formula	case	method	remark	Si 2p3/2 core-level shift with respect to Si bound to 3 Cl and another Si in gaseous Si2Cl6 [eV]
bare Si0.5Ge0.5(100) in the p(2×2) buckled-dimer reconstruction	Si atom (in Cl5Si2; bonded to 2 Cl and Si, and to Ge of the surface) of reacted Si2Cl6 (split into Cl5Si2 (on Ge) and Cl (on Si)), adsorbate coverage of 0.82 per nm²	PBEsol ΔSCF on r2SCAN+rVV10 geometries	not checked against measurements; one random arrangement of the alloy; other products may be lower	-2.51